Computed values

TaNb₂C₃ [P6̄m2]; DFT-PBE; ΔEf: -0.23 eV atom⁻¹
ZrW₂VSi₄ [Pm]; SevenNet-l3i5 (machine-learned potential); ΔEf: -0.35 eV atom⁻¹
CuNi₂O₃ [P3̄m1]; WC (remark: doubtful: it includes the strain energy of another functional's geometry); ΔEf: -0.53 eV atom⁻¹
MgHg₂N₂ [P3̄m1]; DFT (LDA) (remark: doubtful: it includes the strain energy of another functional's geometry); ΔEf: 0.39 eV atom⁻¹
Na₂Cu₂TeO₆ [C2/m]; DFT-r2SCAN; ΔEf: -1.28 eV atom⁻¹
Mo2STe3 [P-3m1]; rev-vdW-DF2; ΔEf: -0.40 eV atom⁻¹
Ta2Si4C5 [R-3m]; DFT-r2SCAN (remark: doubtful: it includes the strain energy of another functional's geometry); ΔEf: -0.08 eV atom⁻¹
Co4HfZrSi4 [C2/m]; optB86b-vdW (remark: doubtful: it includes the strain energy of another functional's geometry); ΔEf: -0.79 eV atom⁻¹
WSnS₃Se [P3m1]; PW91 (remark: doubtful: it includes the strain energy of another functional's geometry); ΔEf: -0.39 eV atom⁻¹
ordered GaP₀.₈₇₅As₀.₁₂₅ [Cm]; DFT-PBEsol; ΔEf: -0.26 eV atom⁻¹
ScGaO3 [P63cm]; DFT-PBEsol; ΔEf: -2.79 eV atom⁻¹
Ti₃Ni₃B [Fd3̄m]; DFT-PBE; ΔEf: -0.39 eV atom⁻¹
IrMnCoSi [F4̄3m]; MACE-MPA-0 (machine-learned potential); ΔEf: -0.43 eV atom⁻¹
ordered Si₀.₅Ge₀.₂Sn₀.₃ [R3m]; DFT-r2SCAN (remark: doubtful: it includes the strain energy of another functional's geometry); ΔEf: 0.16 eV atom⁻¹
LaFePtGe₂ [I4̄m2]; MACE-MPA-0 (machine-learned potential); ΔEf: -0.69 eV atom⁻¹
RuCoNiSi₆ [P3m1]; PET-OMat-S (machine-learned potential); ΔEf: -0.37 eV atom⁻¹